DFT results

Task: estimate the r²SCAN result for a Zn atom (bonded to 5 O; 3.62 Å from the defect) at interstitial H (charge -1; as H on metal; nearest metals Zn at 1.7 Å, Zn at 1.7 Å, Zn at 2.8 Å, Ga at 2.8 Å and Zn at 3.1 Å) in amorphous Ga-Zn oxide (Ga:Zn = 1:2) (remark: not checked against measurements; a learned potential made the glass; usually not the lowest form at this charge; without the cell's charged background, about 0.2 eV higher per unit of positive charge; with the core hole its sign may differ).
Answer: initial-state Zn 1s core-level shift (CLS) from the mean Zn binding energy in the defect-free film -0.45 eV and Zn 1s BE shift (initial state only, same atom, defective minus pristine) 0.07 eV

Q: What does PBE0-D3(BJ)//ωB97X-D3(BJ) give for gaseous CH⁻ (triplet, anion of: methylidyne) (remark: the singlet is spin-contaminated, so the true gap is probably about twice this)?
A: The singlet–triplet electronic energy gap (ES − ET) is 0.35 eV.

Task: estimate the PBEsol ΔSCF on HSE06 geometries result for an Al atom (bonded to 4 O at 1.73 to 1.83 Å; 1.0 Å into the amorphous Al2O3 from the interface) in a stack of amorphous Al2O3 on bixbyite In2O3(001) (remark: atoms' shifts narrowly missed their lab check; one small model of the interface; the frozen core made Al's shifts 12% off in test molecules).
Answer: ΔEB(Al 2p) referenced to the average line position inside the a-Al2O3 layer -0.24 eV, initial-state Al 2p core-level shift with respect to the average line position inside the a-Al2O3 -0.11 eV and final-state screening component of the Al 2p XPS shift from the mean line in the bulk-like region of the amorphous Al2O3 -0.13 eV

Task: estimate the r2SCAN with HSE06 band edges result for Mo_i in GaP (remark: a lower state may be missing).
Answer: zero-phonon transition energy for electron capture by the q = +1 defect 1.30 eV, reorganization energy for electron capture by the q = +1 defect 0.17 eV, mean phonon energy of the q → q − 1 electron-capture transition with q = +1 31 meV, Huang–Rhys factor (lower bound) for electron capture in the +1 charge state 5.4, classical CC-diagram barrier to nonradiative electron trapping by a defect of charge +1 1.91 eV and full width at half maximum of the emission band at room temperature for electron capture at charge +1 0.23 eV